Simulation summary

B2 ScAg by r2SCAN+rVV10 → calculated Eg 0.00 eV
trigonal MgZn2O3 (P3m1), (10-10) biaxial strain, ε = -3% by rigid-ion Morse (force field) → atomic volume 11.5 A^3/atom
NbIr3 (Pm-3m), at 7.5 GPa by PET-OMat-S (machine-learned potential) → Voigt–Reuss–Hill shear modulus 208.1 GPa, Young's modulus E in the Hill approximation 518.6 GPa, elastic modulus C11 537.3 GPa, elastic modulus C12 241.7 GPa, elastic modulus C44 261.7 GPa, νH 0.246
trigonal TiCrAlC (P-3m1), P3m1-ordered, unlike-pair fraction 17% by DFT (r2SCAN) → mean density of states in a window of roughly ±0.4 eV centred on EF 0.634 states/eV per atom